Computed values

Task: estimate the PBEsol result for Pb$_7$S$_4$Se$_3$ (R$\bar{3}$m) (uniaxial strain ∥ [11$\bar{2}$0]: -2%).
Answer: unit cell dimension c 73.13 Å, ρ 8.108 g/cm^3, average nearest-neighbor distance 2.967 Å, smallest first-neighbour distance of sulfur 2.942 Å, d$_{max}$ from S to its first coordination shell 2.963 Å and average lateral strain 0.654 %

Task: estimate the PBE result for CuPt-ordered AsGa$_2$P (uniaxial strain ∥ [11$\bar{2}$0]: -1%).
Answer: unit cell dimension c 19.52 Å, ρ 4.604 g/cm^3, average nearest-neighbor distance 2.406 Å, smallest first-neighbour distance of arsenic 2.447 Å, d$_{max}$ from As to its first coordination shell 2.484 Å and average lateral strain 0.214 %

Q: What does PBEsol give for Hf$_5$N$_6$Ti (P4/mmm) (uniaxial strain ∥ [100]: -2%)?
A: The unit cell dimension c is 13.42 Å, the ρ is 12.94 g/cm^3, the average nearest-neighbor distance is 2.190 Å, the smallest first-neighbour distance of hafnium is 2.144 Å, the d$_{max}$ from Hf to its first coordination shell is 2.292 Å and the average lateral strain is 0.561 %.

Task: estimate the r2SCAN result for As$_3$LaSb$_2$ (P$\bar{6}$m2) ((10$\bar{1}$0) in-plane biaxial strain of +0.75%).
Answer: unit cell dimension c 10.78 Å, ρ 6.302 g/cm^3, average nearest-neighbor distance 2.947 Å, smallest first-neighbour distance of arsenic 2.907 Å, d$_{max}$ from As to its first coordination shell 3.085 Å and out-of-plane strain normal to (10$\bar{1}$0) -0.719 %

Q: What does PBEsol give for Cu2InAlO4 (P-3m1) (+1.5% biaxial strain in the (10-10) plane)?
A: The unit cell dimension c is 11.69 Å, the ρ is 5.821 g/cm^3, the average nearest-neighbor distance is 1.906 Å, the smallest first-neighbour distance of copper is 1.856 Å and the d$_{max}$ from Cu to its first coordination shell is 1.865 Å.

Q: What does PBEsol give for MgZn2O3 (P3m1) (-3% biaxial strain in the (10-10) plane)?
A: The unit cell dimension c is 15.05 Å, the ρ is 4.872 g/cm^3, the average nearest-neighbor distance is 1.956 Å, the smallest first-neighbour distance of oxygen is 1.945 Å, the d$_{max}$ from O to its first coordination shell is 1.982 Å and the out-of-plane strain normal to (10$\bar{1}$0) is 3.357 %.

Q: What does PBEsol give for BaBi$_4$CaMn$_2$ (P4mm) ((100) in-plane biaxial strain of +1%) (remark: not the ground state)?
A: The unit cell dimension c is 11.11 Å, the ρ is 8.108 g/cm^3, the average nearest-neighbor distance is 3.058 Å, the smallest first-neighbour distance of calcium is 3.365 Å, the d$_{max}$ from Ca to its first coordination shell is 3.476 Å and the out-of-plane strain normal to (100) is -0.787 %.

Q: What does PBEsol give for AsGa$_3$P$_2$ (P$\bar{4}$m2) (uniaxial strain ∥ [100]: +1.5%)?
A: The unit cell dimension c is 16.41 Å, the ρ is 4.544 g/cm^3, the average nearest-neighbor distance is 2.383 Å, the smallest first-neighbour distance of gallium is 2.366 Å, the d$_{max}$ from Ga to its first coordination shell is 2.438 Å and the average lateral strain is -0.344 %.

Q: What does PBE give for GeMg$_4$Si (P4/mmm) (uniaxial strain ∥ [100]: -3%)?
A: The unit cell dimension c is 6.415 Å, the ρ is 2.571 g/cm^3, the average nearest-neighbor distance is 2.724 Å, the smallest first-neighbour distance of germanium is 2.730 Å, the d$_{max}$ from Ge to its first coordination shell is 2.780 Å and the average lateral strain is 0.596 %.

Q: What does LDA give for CO$_4$Si (Cmmm) (external pressure of 5 GPa) (remark: doubtful)?
A: The unit cell dimension c is 2.442 Å, the average nearest-neighbor distance is 1.630 Å, the smallest first-neighbour distance of oxygen is 1.591 Å and the d$_{max}$ from O to its first coordination shell is 1.754 Å.

Q: What does PBEsol give for Lu2AsPO8 (No. 119) (+0.8% biaxial strain in the (100) plane)?
A: The unit cell dimension c is 6.102 Å, the ρ is 6.761 g/cm^3, the average nearest-neighbor distance is 1.729 Å, the smallest first-neighbour distance of lutetium is 2.176 Å, the d$_{max}$ from Lu to its first coordination shell is 2.397 Å and the out-of-plane strain normal to (100) is -0.420 %.

Q: What does r2SCAN+D3(BJ) give for Al$_2$CdO$_6$Sn (P$\bar{3}$m1) ((0001) in-plane biaxial strain of +1.5%) (remark: doubtful: two programs disagree under rev-vdW-DF2)?
A: The unit cell dimension c is 12.81 Å.

Task: estimate the PBEsol result for CsPbI3 (I4/mcm) (+3.6% uniaxial strain along [100]).
Answer: unit cell dimension c 12.66 Å, ρ 5.043 g/cm^3, average nearest-neighbor distance 3.309 Å, smallest first-neighbour distance of iodine 3.165 Å, d$_{max}$ from I to its first coordination shell 3.174 Å and average lateral strain -1.327 %

Task: estimate the LDA result for GaIn$_3$N$_4$ (P6$_3$mc) ((10$\bar{1}$0) in-plane biaxial strain of +1%).
Answer: unit cell dimension c 5.597 Å, ρ 6.892 g/cm^3, average nearest-neighbor distance 2.015 Å, smallest first-neighbour distance of gallium 1.936 Å, d$_{max}$ from Ga to its first coordination shell 1.962 Å and out-of-plane strain normal to (10$\bar{1}$0) -0.849 %

Task: estimate the PBEsol result for Al$_4$As$_3$Sb (R3m) ((10$\bar{1}$0) in-plane biaxial strain of +1.2%).
Answer: unit cell dimension c 40.68 Å, ρ 3.807 g/cm^3, average nearest-neighbor distance 2.496 Å, smallest first-neighbour distance of antimony 2.590 Å, d$_{max}$ from Sb to its first coordination shell 2.673 Å and out-of-plane strain normal to (10$\bar{1}$0) -0.789 %

Q: What does rev-vdW-DF2 give for C$_3$PbSi$_3$Sn (P3m1) (uniaxial strain ∥ [11$\bar{2}$0]: +3%) (remark: doubtful: the cells may differ in a second way, such as a distortion that only some of them made, so their differences needn't come from the stated change)?
A: The unit cell dimension c is 28.36 Å, the ρ is 5.866 g/cm^3 and the average lateral strain is -0.804 %.

Task: estimate the PBE result for N$_5$Ti$_4$Zr (I4/m) (uniaxial strain ∥ [100]: -1.2%).
Answer: unit cell dimension c 4.355 Å, ρ 5.801 g/cm^3, average nearest-neighbor distance 2.096 Å, smallest first-neighbour distance of titanium 2.066 Å, d$_{max}$ from Ti to its first coordination shell 2.185 Å and average lateral strain 0.246 %

Q: What does PBEsol give for C$_5$Si$_4$Sn (R3m) (uniaxial strain ∥ [11$\bar{2}$0]: +1.5%)?
A: The unit cell dimension c is 39.13 Å, the ρ is 4.197 g/cm^3, the average nearest-neighbor distance is 1.904 Å, the smallest first-neighbour distance of carbon is 1.846 Å, the d$_{max}$ from C to its first coordination shell is 2.056 Å and the average lateral strain is -0.249 %.

Task: estimate the PBEsol result for Mg$_2$S$_3$SeZn$_2$ (P3m1) ((10$\bar{1}$0) in-plane biaxial strain of +0.8%).
Answer: unit cell dimension c 13.06 Å, ρ 3.384 g/cm^3, average nearest-neighbor distance 2.383 Å, smallest first-neighbour distance of zinc 2.328 Å, d$_{max}$ from Zn to its first coordination shell 2.381 Å and out-of-plane strain normal to (10$\bar{1}$0) -0.778 %

Q: What does PBE give for AlGaInS$_6$Sc (R3) ((11$\bar{2}$0) in-plane biaxial strain of -0.5%)?
A: The unit cell dimension c is 17.03 Å, the ρ is 3.731 g/cm^3, the average nearest-neighbor distance is 2.463 Å, the smallest first-neighbour distance of gallium is 2.445 Å, the d$_{max}$ from Ga to its first coordination shell is 2.570 Å and the out-of-plane strain normal to (11$\bar{2}$0) is 0.478 %.

Q: What does PBEsol give for GeMgO$_6$Ti$_2$ (R3) ((11$\bar{2}$0) in-plane biaxial strain of -1.5%)?
A: The unit cell dimension c is 14.01 Å, the ρ is 4.478 g/cm^3, the average nearest-neighbor distance is 1.917 Å, the smallest first-neighbour distance of oxygen is 1.849 Å, the d$_{max}$ from O to its first coordination shell is 2.379 Å and the out-of-plane strain normal to (11$\bar{2}$0) is 1.498 %.

Q: What does PBE give for GeN$_8$Si$_5$ (I$\bar{4}$) ((110) in-plane biaxial strain of +2%)?
A: The unit cell dimension c is 6.716 Å, the ρ is 3.730 g/cm^3, the average nearest-neighbor distance is 1.770 Å, the smallest first-neighbour distance of silicon is 1.743 Å, the d$_{max}$ from Si to its first coordination shell is 1.799 Å and the out-of-plane strain normal to (110) is -1.094 %.

Task: estimate the PBEsol result for HfZrC2 (R-3m) (+1.6% biaxial strain in the (11-20) plane).
Answer: unit cell dimension c 16.32 Å, ρ 9.547 g/cm^3, average nearest-neighbor distance 2.323 Å, smallest first-neighbour distance of zirconium 2.341 Å, d$_{max}$ from Zr to its first coordination shell 2.368 Å and out-of-plane strain normal to (11$\bar{2}$0) -0.803 %

Q: What does PBEsol give for CGa$_2$S (R3m)?
A: The unit cell dimension c is 18.27 Å.

Task: estimate the PBEsol result for BaCaTi2O6 (I-42m, #121) (+1.2% biaxial strain in the (100) plane).
Answer: unit cell dimension c 7.965 Å, ρ 5.086 g/cm^3, average nearest-neighbor distance 2.097 Å, smallest first-neighbour distance of oxygen 1.964 Å, d$_{max}$ from O to its first coordination shell 1.992 Å and out-of-plane strain normal to (100) -0.789 %

Task: estimate the PBE result for As$_2$CeIn$_2$ (P$\bar{3}$m1) (remark: doubtful).
Answer: unit cell dimension c 6.483 Å

Q: What does PBE give for C$_2$MoSi (R3m) ((10$\bar{1}$0) in-plane biaxial strain of -2.4%)?
A: The unit cell dimension c is 16.37 Å, the ρ is 5.393 g/cm^3, the average nearest-neighbor distance is 1.912 Å, the smallest first-neighbour distance of carbon is 1.865 Å, the d$_{max}$ from C to its first coordination shell is 2.016 Å and the out-of-plane strain normal to (10$\bar{1}$0) is 1.988 %.

Q: What does PBEsol give for In$_5$S$_2$Te$_3$ (I4/mmm) (uniaxial strain ∥ [100]: -4.5%)?
A: The unit cell dimension c is 29.87 Å, the ρ is 6.475 g/cm^3, the average nearest-neighbor distance is 2.843 Å, the smallest first-neighbour distance of indium is 2.656 Å and the average lateral strain is 1.595 %.

Q: What does PBE+D3(BJ) give for Al2SSe2 (P3m1) (at 3 GPa) (remark: doubtful)?
A: The unit cell dimension c is 8.729 Å.

Q: What does r2SCAN give for Pb2ZrTiO6 (I4mm) (remark: doubtful)?
A: The unit cell dimension c is 8.365 Å.

Task: estimate the PBE result for Cd$_3$Hg$_2$Te$_5$ (R3m) ((100) in-plane biaxial strain of -2%).
Answer: unit cell dimension c 56.14 Å, ρ 6.401 g/cm^3, average nearest-neighbor distance 2.845 Å, smallest first-neighbour distance of cadmium 2.838 Å, d$_{max}$ from Cd to its first coordination shell 2.864 Å and out-of-plane strain normal to (100) 1.756 %

Task: estimate the PBE result for MoN$_2$W (P$\bar{3}$m1) ((10$\bar{1}$0) in-plane biaxial strain of +0.8%).
Answer: unit cell dimension c 5.798 Å, ρ 12.44 g/cm^3, average nearest-neighbor distance 2.193 Å, smallest first-neighbour distance of molybdenum 2.200 Å, d$_{max}$ from Mo to its first coordination shell 2.205 Å and out-of-plane strain normal to (10$\bar{1}$0) -0.546 %